Ge23.5Sb24Se52.5 glass by DFT-HSE06 (remark: a learned potential made the glass) → calculated band gap (tail states excluded) 1.81 eV